Computed values

## adsorbate-free Cu(111) surface, ordered monolayer of the phosphonic acid C6H2F5O3P (R-PO(OH)2 → RPO3H* + ½ H2, R = pentafluorophenyl), coverage 3.04 molecules nm⁻², 1 per surface cell
r2SCAN+rVV10 on rev-vdW-DF2 geometries results
remark: this kind of calculation missed its lab check; such changes were mostly too negative
change in work function on coating: -0.12 eV

## bare (0001)-oriented α-Al2O3 substrate, ordered monolayer of the carboxylic acid C7H6O2 (R-COOH → RCOO* + H*, R = phenyl, H* on a surface anion), coverage 3.41 molecules nm⁻², 2 per surface cell
rev-vdW-DF2 results
remark: this kind of calculation missed its lab check; such changes were mostly too negative
change in work function on coating (the step in the vacuum level, with no band bending): -1.26 eV

## bare m-HfO2(-111) surface, ordered monolayer of the carboxylic acid C9H18O2 (R-COOH → RCOO* + H*, R = octyl, H* on a surface anion), coverage 2.29 molecules nm⁻², 1 per surface cell
r2SCAN+rVV10 on rev-vdW-DF2 geometries results
remark: this kind of calculation missed its lab check; such changes were mostly too negative
change in work function on coating (the step in the vacuum level, with no band bending): -1.33 eV